Computed values

At the optB88-vdW level, monoclinic IrRhCo2 (space group No. 8) (-2% [010] uniaxial strain) shows a net spin moment of 0.5 μB/atom. According to optB88-vdW, TiMoS4 (space group Pm) has a formation enthalpy of -1.2 eV/atom. At the r²SCAN+rVV10 level, monoclinic TiPtS4 (space group No. 10) shows a hole effective mass (harmonic mean over directions) of 0.572 m_0. At the PBE level, rhombohedral La4Si3O12 (space group No. 148) (remark: doubtful) shows a hole effective mass (harmonic mean over directions) of 1.568 m_0. According to r2SCAN, Ga4Cl7 (space group R-3m) (at 4 GPa) has a lattice parameter a of 6.585 angstrom, a lattice constant c of 40.24 angstrom, a density ρ of 3.474 g/cm³ and an average distance from each atom to its closest neighbor of 2.377 angstrom. According to PBE, a two-dimensional (2D) nanosheet of NiSBr has a DOS near EF (about ±0.2 eV) of 0.686 states/eV per atom. According to PBE+U, orthorhombic GdIrSn (space group No. 62) has a mean atomic volume of 22 Å^3/atom. According to PET-MAD-S 1.6 (machine-learned potential), orthorhombic Ag5CdSn2 (space group No. 25) has a formation enthalpy of 0.0 eV/atom. According to PBE+D3(BJ), WReSe4 (space group P-6m2) has a formation enthalpy of -0.3 eV/atom. At the LDA level, Sn3ZnO4 (space group R3m) (at 1 GPa) shows a mean atomic volume of 16 Å^3/atom. At the LDA level, trigonal YCoTeSe (space group No. 156) shows a mean atomic volume of 20 Å^3/atom. At the SevenNet-0 (machine-learned potential) level, tetragonal Ba2MnFeO6 (space group No. 123) (remark: without LO-TO splitting) shows a highest optical phonon frequency at Γ of 412 cm⁻¹. According to LDA, cubic Mg2C (space group No. 225) has a theoretical lowest direct bandgap of 1.805 eV. At the PBEsol level, monoclinic BaCaGa2Bi2 (space group No. 10) ([100] axis strained by +2.4%, remaining dimensions unchanged) shows a DOS near EF (about ±0.2 eV) of 0.365 states/eV per atom, an energy difference ΔE with respect to the unstrained lattice of 2.175 meV atom⁻¹ and a uniaxial tensile stress (negative in compression) of 1.028 GPa. According to Tersoff (force field), rhombohedral ordered Ge0.3Si0.7 (space group No. 160) ((010) in-plane biaxial strain of +1.6%) has a mean atomic volume of 21 Å^3/atom. At the LAK level, tetragonal Hf2SnSiO8 (space group No. 119) (-4.5% biaxial strain in (110), no Poisson relaxation) (remark: doubtful) shows a hole effective mass (harmonic mean over directions) of 1.504 m_0.